DFT results

TASK run on near-interface V_O, a-Al2O3 on bixbyite In2O3(001), 3.0 Å from interface 1 in a-Al2O3, coordinated by 3 Al (remark: one site in one model; one charge is only metastable; not converged with the cell's size; a lower structure may be missing; the same calculation in HSE06 missed its lab check) finished: position of the +2/+1 defect level above the bixbyite In2O3 valence band maximum = 4.45 eV, position of the +2/0 defect level above the bixbyite In2O3 valence band maximum = 3.42 eV